Crystal & Symmetry & Functional & Remark & Result \\
\hline
Dy3(SeO3)4F & P63mc & r2SCAN & 4f levels left out & energy above the ground-state hull 0.0 meV atom⁻¹; mass density 5.36 g/cc \\
DyNi3Al9 & R32 & r2SCAN & - & volume-normalised absorption cross-section of a small spherical particle in water over 400–700 nm 8.8 μm²/μm³; volume-normalised absorption cross-section of a small spherical particle in water over 700–1350 nm 4.1 μm²/μm³ \\
Sr6SnGe2 & Immm & r2SCAN & - & minimum Ge–Ge interatomic distance 2.64 angstrom; nearest-neighbour Sr–Ge distance 3.15 angstrom; nearest-neighbour Sr–Sn distance 3.50 angstrom \\
Tl2AgCuCl5 & Cmc21 & r2SCAN+U+rVV10 & - & Fermi-level density of states g(EF) in the presence of SOC 0.54 per eV per atom \\
cubic double perovskite Sr2MgTeO6 & Fm-3m & r2SCAN shifted to the HSE06 gap & - & static refractive index n(0) 1.83; high-frequency relative permittivity 3.35; n(589 nm) 1.85; νd 53; direct optical absorption onset E_onset at 1 μm⁻¹ 5.39 eV; theoretical absorption onset relative to the band gap 0.90 eV \\
FeNi9Si2 & P4/mmm & r2SCAN & - & plasma energy 2.69 eV; Fermi velocity vF (rms) 2.54 ×10⁵ m/s; interconnect figure of merit ρλ 23.0 ×10⁻¹⁶ Ω m²; minimum plasma frequency 2.25 eV; ωp,max 2.89 eV; resistivity–mean free path product along the best axis 20.3 ×10⁻¹⁶ Ω m² \\
TiVF6 & R-3 & r2SCAN+U & - & shear elastic modulus 27.4 GPa; Young's modulus (Y) 50.8 GPa; Poisson ratio -0.07; mass density 3.19 g/cc; hydrostatic bulk modulus 10.3 GPa; universal anisotropy 5.2 \\
AuSb2O6 & P2_1/c & r2SCAN & - & formation energy -1.0 eV per atom \\
HfSnSi2O7 & C2 & r2SCAN + SOC & - & spin splitting of the valence band 0.00 meV; conduction-electron spin splitting 2 meV; linear spin-splitting coefficient of the conduction band 0.08 eV Å \\
Ca3Pd3TlPb2 & Amm2 & r2SCAN & - & Tl-site Vzz -6.81 ×10²¹ V/m²; η of the EFG at Tl 0.42; Pb-site Vzz -17.9 ×10²¹ V/m²; η of the EFG at Pb 0.33 \\
K3NbTe2S2 & Fmm2 & HSE06 & - & theoretical band-gap energy 2.0 eV \\
NaRaBO3 & C2/m & r2SCAN & - & average electron effective mass 0.43 mₑ \\
BaYbSi4N7 & P6_3mc & r2SCAN & - & number of electrons in occupied 5p states per Ba atom 5.9; Ba 5p-band center vs. VBM (occupied states) -11.34 eV; number of electrons in occupied 5d states per Yb atom 1.4; Yb 5d-band center vs. VBM (occupied states) -3.28 eV; number of electrons in occupied 4f states per Yb atom 13.1; Yb 4f-band center vs. VBM (occupied states) -1.67 eV \\
SrCuMnSe3 & Cmcm & r2SCAN & - & size of the Cu NMR quadrupolar coupling CQ 3.76 MHz; highest ν_NQR(Cu) 1.89 MHz; Mn-site Vzz 1.45 ×10²¹ V/m²; η of the EFG at Mn 0.32; size of the Mn NMR quadrupolar coupling CQ 11.6 MHz; highest ν_NQR(Mn) 3.40 MHz \\
Ce3Pb3Sn4 & Cmmm & r2SCAN & - & plasma energy 3.25 eV; Fermi velocity vF (rms) 4.59 ×10⁵ m/s; interconnect figure of merit ρλ 23.6 ×10⁻¹⁶ Ω m²; minimum plasma frequency 2.63 eV; ωp,max 3.66 eV; resistivity–mean free path product along the best axis 19.7 ×10⁻¹⁶ Ω m² \\
Ca2FeAl2Si4BO16 & P-1 & HSE06 & - & theoretical smallest valence-to-conduction band separation at the same k-point 2.57 eV \\